DFT results

r2SCAN+rVV10 run on yttrium-doped tetragonal ZrO2 (P42/nmc) with a dopant cation fraction of 6.25%, compensating oxygen vacancies at a site fraction of 1.56% and the dopants filling neighboring cation planes one by one along the polar phase's c direction, unstrained Zr30Y2O63 supercell finished: Q_Bader(Y), mean = 2.26 e, Q_Bader(Zr), mean = 2.70 e, Q_Bader(O), mean = -1.36 e
r2SCAN+rVV10 run on Pca2₁ Hf0.5Zr0.5O2 with 6.25% Y on cation sites, compensated by vacancies on 1.56% of O sites, (001) film, -1% biaxial strain, one Hf15Zr15Y2O63 SQS finished: Q_Bader(Y), mean = 2.23 e, Q_Bader(Hf), mean = 2.72 e, Q_Bader(Zr), mean = 2.68 e, Q_Bader(O), mean = -1.36 e